Calculated properties

HfN (space group Fm-3m), Ir migration by the vacancy mechanism, on Hf's site, paired with a vacancy of Hf, rich limits set by the pure elements or spontaneous vacancies, ignoring other compounds
functional: RPBE on r2SCAN geometries
remark: the same calculation in r2SCAN missed its lab check; diffusion in real samples may be far faster
E$_{a}$ for diffusion, equilibrium c$_{v}$, Hf-rich: 3.26 eV
E$_{a}$ for diffusion, equilibrium c$_{v}$, N-rich: 2.49 eV

ScAl (space group Pm-3m), Ir migration by the vacancy mechanism, on Sc's site, paired with a vacancy of Sc, rich limits set by the pure elements or spontaneous vacancies, ignoring other compounds
functional: RPBE on r2SCAN geometries
remark: the same calculation in r2SCAN missed its lab check; may not be converged with the cell's size; diffusion in real samples may be far faster
E$_{a}$ for diffusion, equilibrium c$_{v}$, Sc-rich: 2.06 eV
E$_{a}$ for diffusion, equilibrium c$_{v}$, Al-rich: 1.19 eV

RhAl (space group Pm-3m), Re migration by the vacancy mechanism, on Al's site, paired with a vacancy of Al, rich limits set by the pure elements or spontaneous vacancies, ignoring other compounds
functional: RPBE on r2SCAN geometries
remark: the same calculation in r2SCAN missed its lab check; diffusion in real samples may be far faster
E$_{a}$ for diffusion, equilibrium c$_{v}$, Rh-rich: 3.04 eV
E$_{a}$ for diffusion, equilibrium c$_{v}$, Al-rich: 4.63 eV

W2C (space group P-31m), Sb migration by the vacancy mechanism, on W's site, paired with a vacancy of W, rich limits set by the pure elements or spontaneous vacancies, ignoring other compounds
functional: DFT-r2SCAN
remark: this method missed its lab check; diffusion in real samples may be far faster
E$_{a}$ for diffusion, equilibrium c$_{v}$, W-rich: 3.27 eV
E$_{a}$ for diffusion, equilibrium c$_{v}$, C-rich: 3.23 eV

TiC (space group Fm-3m), Fe migration by the vacancy mechanism, on Ti's site, paired with a vacancy of Ti, rich limits set by the pure elements or spontaneous vacancies, ignoring other compounds
functional: optB86b-vdW on r2SCAN geometries
remark: the same calculation in r2SCAN missed its lab check; an upper bound; a lower path may be missing; diffusion in real samples may be far faster
E$_{a}$ for diffusion, equilibrium c$_{v}$, Ti-rich: 10.58 eV
E$_{a}$ for diffusion, equilibrium c$_{v}$, C-rich: 9.72 eV

TaN (space group P-62m), Fe migration by the vacancy mechanism, on Ta's site, paired with a vacancy of Ta, rich limits set by the pure elements or spontaneous vacancies, ignoring other compounds
functional: RPBE on r2SCAN geometries
remark: the same calculation in r2SCAN missed its lab check; may not be converged with the cell's size; diffusion in real samples may be far faster
E$_{a}$ for diffusion, equilibrium c$_{v}$, Ta-rich: 5.80 eV
E$_{a}$ for diffusion, equilibrium c$_{v}$, N-rich: 3.84 eV

Ni2Al3 (space group P-3m1), Fe migration by the vacancy mechanism, on Ni's site, paired with a vacancy of Ni, rich limits set by the pure elements or spontaneous vacancies, ignoring other compounds
functional: RPBE on r2SCAN geometries
remark: the same calculation in r2SCAN missed its lab check; the whole cell distorts, so it may depend on the cell's size; diffusion in real samples may be far faster
E$_{a}$ for diffusion, equilibrium c$_{v}$, Ni-rich: 4.25 eV
E$_{a}$ for diffusion, equilibrium c$_{v}$, Al-rich: 2.77 eV

trigonal Ta$_{2}$N (ditantalum nitride) (space group P-31m), vacancy-mediated Hf diffusion, Ta-site species + V_Ta pair, chemical-potential range cut off by elemental precipitation or spontaneous vacancies, stability against other compounds not imposed
functional: optB86b-vdW on r2SCAN geometries
remark: the same calculation in r2SCAN missed its lab check; diffusion in real samples may be far faster
E$_{a}$ for diffusion, equilibrium c$_{v}$, Ta-rich: 6.22 eV
E$_{a}$ for diffusion, equilibrium c$_{v}$, N-rich: 4.67 eV

Ti2AlN (space group P63/mmc), Rh migration by the vacancy mechanism, on Al's site, paired with a vacancy of Al
functional: DFT-r2SCAN
remark: this method missed its lab check; diffusion in real samples may be far faster
equilibrium-vacancy diffusion activation energy with μ_Al set to bulk Al: 4.13 eV

hexagonal Ti$_{2}$AlC (space group P6$_{3}$/mmc), vacancy-mediated Ni diffusion, substitutional on the Al site, paired with V_Al
functional: DFT-r2SCAN
remark: this method missed its lab check; a lower path may be missing; diffusion in real samples may be far faster
equilibrium-vacancy diffusion activation energy with μ_Al set to bulk Al: 3.77 eV

cubic OsAl (space group Pm-3m), vacancy-mediated Si diffusion, Al-site species + V_Al pair, chemical-potential range cut off by elemental precipitation or spontaneous vacancies, stability against other compounds not imposed
functional: RPBE on r2SCAN geometries
remark: the same calculation in r2SCAN missed its lab check; an upper bound; diffusion in real samples may be far faster
E$_{a}$ for diffusion, equilibrium c$_{v}$, Os-rich: 5.49 eV
E$_{a}$ for diffusion, equilibrium c$_{v}$, Al-rich: 6.22 eV

orthorhombic IrSi (iridium monosilicide) (space group Pnma), vacancy-mediated In diffusion, substitutional on the Si site, paired with a Si vacancy, b < a < c setting, chemical potentials limited by the elemental phases or spontaneous vacancy formation, competing compounds neglected
functional: DFT-r2SCAN
remark: this method missed its lab check; an upper bound; diffusion in real samples may be far faster
E$_{a}$ for diffusion, equilibrium c$_{v}$, Ir-rich: 3.10 eV
E$_{a}$ for diffusion, equilibrium c$_{v}$, Si-rich: 4.56 eV